DFT results

1. C (space group Fd-3m), H on C's site, charge +1, H relaxed off the site, no free-carrier scattering, 1e20 defects/cm³: r2SCAN + T-matrix and Boltzmann transport (remark: this method missed its lab check on dopants that give free carriers) average phonon-defect scattering rate at 4 THz 0.56 ns⁻¹, average phonon-defect scattering rate at 6 THz 3.1 ns⁻¹, average phonon-defect scattering rate at 8 THz 12 ns⁻¹, average phonon-defect scattering rate at 12 THz 95 ns⁻¹, average phonon-defect scattering rate at 16 THz 190 ns⁻¹, average phonon-defect scattering rate at 24 THz 130 ns⁻¹